crystal & case & theory & minimum adsorbate–surface C–Ir distance [angstrom] & internal C-H bond length of the adsorbate [angstrom] \\
\hline
CH adsorbed on O-precovered Ir(211) with 5.5 O atoms per nm² & 1.09 nm² cell & rev-vdW-DF2 & 2.01 & 1.10 \\